According to DFT (r2SCAN), ordered In₁.₅Al₀.₅O₃ (R3̄) (temperature: 300, carriers: electrons, doping: 19) has a longitudinal modulus used as AMSET input of 288 GPa.
At the strained cells' stresses (r2SCAN+rVV10) level, chalcopyrite CuGaTe₂ (temperature: 300, carriers: holes, doping: 19) shows a longitudinal modulus used as AMSET input of 96 GPa.
At the DFT (r2SCAN) level, CaBi₂O₆ (P3̄1m) (temperature: 300, carriers: electrons, doping: 19) shows a longitudinal modulus used as AMSET input of 149 GPa.
According to strained cells' stresses (r2SCAN+rVV10), GaAlSb2 (R3m) (temperature: 300, carriers: holes, doping: 19) has a longitudinal modulus used as AMSET input of 101 GPa.